compound & symmetry & method & lowest optical phonon at the zone centre (negative if imaginary) [cm⁻¹] \\
\hline
Zr2B & R3m & r²SCAN & 40.45 \\